Computed values

Task: estimate the DFT-LDA result for V4C2InSn (#187) (remark: doubtful: it includes the strain energy of another functional's geometry).
Answer: formation energy -0.40 eV/atom

Q: What does HSE06 hybrid DFT give for Au6Cd (R-3)?
A: The formation energy is -0.04 eV/atom.

Task: estimate the PET-OMAD-S (machine-learned potential) result for AlGaAsSb (#10).
Answer: formation energy -0.05 eV/atom

Task: estimate the HSE06 hybrid DFT result for Al6W2Mo (#21) (remark: doubtful: it includes the strain energy of another functional's geometry).
Answer: formation energy -0.06 eV/atom

Task: estimate the HSE06 hybrid DFT result for Ti4CoGa3 (P4/mmm).
Answer: formation energy -0.40 eV/atom

Q: What does PET-OMAD-S+D3(BJ) (machine-learned potential) give for ordered GaP0.25As0.75 (#38)?
A: The formation energy is -0.29 eV/atom.

Task: estimate the GAM result for PbNiK2O4 (#10) (ferromagnetic) (remark: doubtful: it includes the strain energy of another functional's geometry).
Answer: formation energy -0.85 eV/atom

Task: estimate the GGA-PBEsol result for IrRuO4 (#31).
Answer: formation energy -1.03 eV/atom

Q: What does MACE-MPA-0 (machine-learned potential) give for Pt3Fe4Mn (#25) (remark: not the ground state)?
A: The formation energy is -0.13 eV/atom.

Task: estimate the PET-OMat-S (machine-learned potential) result for FeCu3Ni3 (I4mm).
Answer: formation energy 0.03 eV/atom

Task: estimate the GGA-PBEsol result for Li2AgPSe4 (#121).
Answer: formation energy -0.52 eV/atom

Task: estimate the PET-OMat-S (machine-learned potential) result for ZrFeC2 (P4/nmm).
Answer: formation energy -0.38 eV/atom